First-principles data

Calculations on the aqueous cleavage of the Hf-O bond of Hf(OH)3-OY(OH)2(H2O) (a cluster model of doped or mixed HfO2) by HF2⁻ (3 further explicit waters, etchant at 1 mol/L, a path on which the metal first binds the new group) with LC-ωPBE-D3(BJ)/SMD//B3LYP-D4 (remark: this method missed its lab check; the change with temperature is unreliable; the metal has fewer neighbors than in many solids, so may react far more easily than its film; the metal may hold too few waters; ωB97M-V's barriers on metals are below measured ones; forms with a further bridge, which can be much lower, were left out) yield a lg(k/s⁻¹) per bond from Eyring theory at 80 °C and c(etchant) = 1 mol/L of 1.9.
With PBE0-D3(BJ)//ωB97X-D3(BJ), we obtain for an intermediate of the gas-phase ligand exchange Ta((CH3)3CN)(N(CH3)2)3 + SiH2Cl2 → TaH((CH3)3CN)(N(CH3)2)2 + SiHCl2N(CH3)2 (singlet state, off-pathway, with both old and new bonds present) (remark: not checked against measurements) a H(298 K) − ΣH(free reactants, 298 K) of -35.4 kJ mol⁻¹.